DFT results

Crystal	Symmetry	Theory	Longitudinal speed of sound in a polycrystal [km/s]	Transverse speed of sound in a polycrystal [km/s]	Elastic Debye temperature [K]	expt.
cesium potassium platinum selenide CsKPt₃Se₄	Fmm2, orthorhombic	BEEF-vdW	1.930	0.982	105.3	-
Ti-Ru-Co-Ga compound TiRuCoGa	F-43m, cubic	SevenNet-0 (machine-learned potential)	5.649	2.475	349.8	-
Ca-Zn-Al compound Ca₂Zn₃Al	Cm, monoclinic	PBEsol	4.832	2.806	338.3	-
Au-In compound AuIn₂	Fm-3m, cubic	PET-OMAD-S (machine-learned potential)	2.946	1.226	144.6	Debye temperature = 187 K
iron niobium fluoride FeNbF₆	Fm-3m, cubic	PET-OMat-S (machine-learned potential)	5.672	2.675	348.0	-
Co-Rh-Pt compound CoRh₂Pt	I-4m2, tetragonal	PBEsol	5.597	3.094	433.9	-
Al₃As₂Sb	Pmn2₁, orthorhombic	PBEsol	5.335	3.000	340.8	-
Hg2Zn2SeS3	C2	PBEsol	3.877	1.893	223.4	-